First-principles data

monoclinic La<sub>5</sub>Cu<sub>2</sub> [C2/c] was studied in r²SCAN, where its N(E<sub>F</sub>) equals 1.03 per eV per atom. tetragonal Ca<sub>2</sub>Ir<sub>4</sub>GaP<sub>3</sub> [P-4m2] was studied in r²SCAN, where its ħω_p (intraband, unscreened) equals 3.48 eV, its minimum Drude plasma frequency over polarization directions equals 2.02 eV, its first (lowest) plasmon energy equals 19.76 eV, its −ε′/ε″ (633 nm) equals 0.17, its solar-weighted absorptance of an optically thick sample equals 44 % and its visible transmittance T<sub>vis</sub> at a film thickness of 10 nm equals 31 %. Within r²SCAN, tetragonal CaCoSi<sub>3</sub> [I4mm] is found to have a plasma energy ħω_p of 3.99 eV, an RMS Fermi velocity of 4.96 ×10⁵ m/s, a bulk resistivity × electron mean free path of 16.1 ×10⁻¹⁶ Ω m², a ħω_p,min of 3.71 eV, a largest principal value of ω<sub>p</sub> of 4.50 eV and a ρλ along the most favorable axis of 12.9 ×10⁻¹⁶ Ω m². Within r²SCAN, orthorhombic La<sub>2</sub>Zn<sub>3</sub>Ge<sub>4</sub> [Cmce] is found to have an interband imaginary permittivity ε″ at 3 eV of 17 and an interband imaginary permittivity ε″ at 5 eV of 8.2.